Task: estimate the r²SCAN result for recoil-free γ-ray resonance absorption by tin-119 in lanthanum rhodium tin germanide La<sub>2</sub>Rh<sub>4</sub>Sn<sub>3</sub>Ge (P-4m2).
Answer: mean IS (vs. CaSnO<sub>3</sub> or SnO<sub>2</sub>) 1.69 mm/s

Task: estimate the r²SCAN result for recoil-free γ-ray resonance absorption by tin-119 in intermetallic La<sub>2</sub>Zr<sub>3</sub>Sn<sub>4</sub> (P2<sub>1</sub>/c).
Answer: mean IS (vs. CaSnO<sub>3</sub> or SnO<sub>2</sub>) 1.80 mm/s

Task: estimate the r²SCAN result for recoil-free γ-ray resonance absorption by tin-119 in intermetallic Y<sub>4</sub>PtSn<sub>8</sub> (Pmm2).
Answer: mean IS (vs. CaSnO<sub>3</sub> or SnO<sub>2</sub>) 2.06 mm/s

Q: What does r2SCAN+rVV10 give for the 119Sn Mössbauer spectrum of Sn3WO6 (C2/c)?
A: The mean IS (vs. CaSnO<sub>3</sub> or SnO<sub>2</sub>) is 3.14 mm/s.

Q: What does r²SCAN give for recoil-free γ-ray resonance absorption by tin-119 in intermetallic YScCu<sub>2</sub>Sn<sub>2</sub> (P3m1)?
A: The mean IS (vs. CaSnO<sub>3</sub> or SnO<sub>2</sub>) is 1.64 mm/s.

Q: What does r²SCAN give for recoil-free γ-ray resonance absorption by tin-119 in intermetallic YbAgSn (P-6m2)?
A: The mean IS (vs. CaSnO<sub>3</sub> or SnO<sub>2</sub>) is 1.79 mm/s.

Q: What does r²SCAN give for recoil-free γ-ray resonance absorption by tin-119 in manganese tin oxide Mn<sub>5</sub>SnO<sub>8</sub> (P1)?
A: The mean IS (vs. CaSnO<sub>3</sub> or SnO<sub>2</sub>) is 0.75 mm/s.

Q: What does r2SCAN+rVV10 give for recoil-free γ-ray resonance absorption by tin-119 in rubidium tin sulfide RbSnS<sub>4</sub> (P2<sub>1</sub>/c)?
A: The mean IS (vs. CaSnO<sub>3</sub> or SnO<sub>2</sub>) is 1.27 mm/s.

Task: estimate the r²SCAN result for recoil-free γ-ray resonance absorption by tin-119 in intermetallic LaCoRhSn<sub>2</sub> (P4/nmm).
Answer: mean IS (vs. CaSnO<sub>3</sub> or SnO<sub>2</sub>) 1.73 mm/s

Task: estimate the r²SCAN result for recoil-free γ-ray resonance absorption by tin-119 in NiMn<sub>3</sub>Sn<sub>2</sub>(PO<sub>4</sub>)<sub>6</sub> (P1).
Answer: mean IS (vs. CaSnO<sub>3</sub> or SnO<sub>2</sub>) 0.03 mm/s

Task: estimate the r²SCAN result for the 119Sn Mössbauer spectrum of type-I clathrate Sn (Pm-3n).
Answer: mean IS (vs. CaSnO<sub>3</sub> or SnO<sub>2</sub>) 1.99 mm/s

Q: What does r²SCAN give for the 119Sn Mössbauer spectrum of GaSn4 (C2/m)?
A: The mean IS (vs. CaSnO<sub>3</sub> or SnO<sub>2</sub>) is 2.76 mm/s.

Q: What does r2SCAN+rVV10 give for recoil-free γ-ray resonance absorption by tin-119 in mercury tin bromide HgSn<sub>4</sub>Br<sub>8</sub> (C2/m)?
A: The mean IS (vs. CaSnO<sub>3</sub> or SnO<sub>2</sub>) is 3.87 mm/s.

Q: What does r²SCAN give for recoil-free γ-ray resonance absorption by tin-119 in intermetallic Hf<sub>5</sub>Sn<sub>2</sub> (Cmcm)?
A: The mean IS (vs. CaSnO<sub>3</sub> or SnO<sub>2</sub>) is 1.57 mm/s.

Task: estimate the r²SCAN result for recoil-free γ-ray resonance absorption by tin-119 in intermetallic Ca<sub>2</sub>In<sub>3</sub>Sn<sub>3</sub> (Pmmm).
Answer: mean IS (vs. CaSnO<sub>3</sub> or SnO<sub>2</sub>) 2.50 mm/s

Task: estimate the r²SCAN result for the 119Sn Mössbauer spectrum of TiSnO4 (Cm).
Answer: mean IS (vs. CaSnO<sub>3</sub> or SnO<sub>2</sub>) 0.05 mm/s